Simulation summary

| crystal | symmetry | case | method | remark | result |
|---|---|---|---|---|---|
| amorphous phase of Nb2O5 | - | reaction Nb-O + HBr → Nb-Br + H-O of one molecule with one Nb-O bond, attack on the Nb of an NbO5 unit at one 2.09 Å bond chosen for a low saddle point, leaving O shared by 2 Nb with a bridging angle of 127° | rev-vdW-DF2 on r2SCAN+rVV10 geometries | the same calculation in r2SCAN+rVV10 missed its lab check on reaction energies; a learned potential made the glass; other bonds change too; the search is unsure in glasses with a metal; the molecule falls apart with no barrier; the attacked bond doesn't fully break | net reaction energy E_rxn (reference: molecule in vacuum and empty glass matrix, negative values favorable) -0.98 eV |
| a-InGaZnO (In:Ga:Zn = 4:2:3) | - | O atom (of a hydroxyl; neighbours In at 2.17 Å (which has 5 O), In at 2.32 Å (6 O), In at 2.34 Å (6 O); H at 0.974 Å; 0.97 Å from the defect) at interstitial H (charge +1; as a hydroxyl; nearest metals Zn at 2.4 Å, In at 2.4 Å, In at 2.7 Å, In at 2.8 Å and In at 3.0 Å) | r2SCAN with half a core hole | such values missed their lab check; a learned potential made the glass | O K-edge NEXAFS onset shift referenced to the same atom without the defect 2.18 eV; defect-induced shift of the same atom's O K-edge absorption centroid 1.58 eV |
| bare bixbyite In2O3(111) surface | - | ligand transfer O* + MoF6 → O-MoF5* + F*, which hands F to a top In atom (originally bonded to 5 O), A = 1.78 nm² per surface cell | r2SCAN+rVV10 | - | change in zero-point energy from the adsorbed state to the transition state -0.03 eV; change in zero-point energy from the separated reactants to the transition state 0.03 eV; zero-point energy contribution to the adsorption energy prior to reaction 0.06 eV |
| β-Si3N4 | P63/m | Re on Si's site, charge 0, spin 1/2, about Cs symmetry, nucleus: Si with 4 N at 1.72 to 1.74 Å, 3.31 Å from the atom with the most spin, mean of 2 alike | r2SCAN on HSE06 geometries | - | Voronoi spin population of the atom 0.008 electrons |
| beta-gallium(III) oxide | - | Zn–N defect pair (Zn_Ga–N_O), charge +2, at a 4-fold site of Ga and a 3-fold site of O, C1 symmetry, atom: the defect's N, with 1 O and 1 Zn as neighbours | DFT (r2SCAN) | - | ∠O–N–Zn 117 degrees |
| the gas-phase protolysis AlCl3 + CH3SH → Al(CH3S)Cl2 + HCl | - | - | r2SCAN-D4//ωB97X-D3(BJ) | - | ΔHr(T = 298 K) 45.4 kJ/mol |
| anatase-type TiO2 containing 1 oxygen vacancy and 2 Ti-site Al for every 32 formula units | - | stress-free C2/m cell, most stable atomic arrangement found, axes from the ideal anatase unit cell (a ≤ b) | r2SCAN+rVV10 | this method missed its lab check | frequency of the soft mode polarized along a 234 cm-1; soft-mode frequency along the b axis 239 cm-1; soft-mode frequency ωs in the c direction 338 cm-1; soft-mode fraction of the ionic dielectric constant along a 0.10; fractional soft-mode contribution to ε_ion along b 0.11; fraction of the c-axis ionic permittivity due to the soft mode 0.16 |
| initially bare diamond(100), with symmetric dimers (2×1), after adsorbing 11.9 HF per nm² | - | A = 1.01 nm² per surface cell | r2SCAN+rVV10 | r2SCAN+rVV10's magnetism here may be an artefact | number of severed backbonds in the slab cell 0 |
| (101) surface of α-cristobalite SiO2 with 4.9 Q³ silanols/nm² | - | band of the antisymmetric deformation of CH3 bonded to N (12 modes per cell) at the reacting site after the step O-H* + Mo(NMe2)4 → O-Mo(NMe2)3* + HNMe2, A_cell = 1.6 nm² | rev-vdW-DF2 | such values missed their lab check in r2SCAN+rVV10; the product may have lower forms | intensity-weighted mean harmonic frequency 1431 cm-1 |
| monoclinic zirconium dioxide | - | N–Cl defect pair (N_O–Cl_O), charge +1, spin 1/2, on the O site with 3 Zr at a mean 2.09 Å and the O site with 3 Zr at a mean 2.09 Å, about C1 symmetry, nucleus: Zr with 5 O at 2.05 to 2.19 Å, 1 N at 2.23 Å and 1 Cl at 2.45 Å, 2.23 Å from the atom with the most spin | hybrid DFT (HSE06) | this charge is never the stable one; the isotropic part is numerically unsure by about 3 MHz; the isotropic part lacks core polarization | a_iso(⁹¹Zr) 10.1 MHz |
| amorphous In-Zn mixed oxide with a molar In-to-Zn ratio of 1:5 | - | Zn atom (neighbours O at 1.94, 1.97, 1.97 and 1.99 Å; nearest metal Zn at 2.76 Å; 2.33 Å from the defect) at interstitial H (charge +1; as a hydroxyl; nearest metals Zn at 2.3 Å, Zn at 2.3 Å, Zn at 2.6 Å, Zn at 2.6 Å and Zn at 2.7 Å) | r2SCAN ΔSCF | not checked against measurements; a learned potential made the glass; without the cell's charged background, about 0.2 eV higher per unit of positive charge | Zn 2p core-level binding energy shift relative to the Zn average in the defect-free film -0.23 eV |
| reaction Al(Me-amd)(CH3)* → Al(CH3)* + Me-amd* on Al-terminated Ni2Al3(10-11) | - | Me-amd: N,N'-dimethylacetamidinate | harmonic transition-state theory on r2SCAN+rVV10//rev-vdW-DF2 | the same calculation in rev-vdW-DF2 missed its lab check on barriers | log10 of the forward rate constant in s⁻¹ at 200 °C 4.2; log10 of the forward rate constant in s⁻¹ at 300 °C 5.9; log10 of the forward rate constant in s⁻¹ at 400 °C 7.1; log10 of the reverse rate coefficient in s⁻¹ per surface site at 300 °C, for unit coverages of the reacting species 3.9 |
| Ta-O bond breaking by F⁻(aq) in Ta2O5 modeled as a TaO(OH)2-OTaO(OH)2 cluster | - | no additional explicit waters, 1 M etchant, path with the incoming group binding the metal first | ωB97M-V/C-PCM//B3LYP-D4 | this method missed its lab check; the change with temperature is unreliable; the metal has fewer neighbors than in many solids, so may react far more easily than its film; the metal may hold too few waters; with so few waters the barrier may be far off; ωB97M-V's barriers on metals are below measured ones; forms with a further bridge, which can be much lower, were left out | log10 of the Eyring rate constant per bond (s⁻¹) at 80 °C and 1 M etchant -2.7 |
| rocksalt lead selenide | - | N on the Se site | DD-RSH-CAM | - | shortest N–Pb bond length, q = -1 2.29 Å; magnitude of the N displacement from its lattice site for defect charge -1 0.45 Å |
| interstitial H in amorphous In-Ga-Sn oxide (In:Ga:Sn = 4:1:1) | - | 155-atom sample no. 4 | HISS + transition-state theory with r2SCAN prefactors | a learned potential made the glass; the activation energy is too high, to judge by measurements on In-Ga-Zn oxides | log10 of the defect diffusivity in cm²/s, charge +1, 100 °C -23.6; log10 of the defect diffusivity in cm²/s, charge +1, 200 °C -18.9; log10 of the defect diffusivity in cm²/s, charge +1, 300 °C -15.7; log10 of the defect diffusivity in cm²/s, charge +1, 400 °C -13.5 |
| vapor-phase oxidative addition (OA) step Mo(CH2CHCHCH2)2 + Si2H6 → Mo(CH2CHCHCH2)2(SiH3)2 | - | - | PW6B95-D3(BJ)//ωB97X-D3(BJ) | the same calculation in ωB97M-V missed its lab check on activation energies | activation enthalpy at 298 K relative to the separated reactants on the triplet surface 7.5 kJ/mol |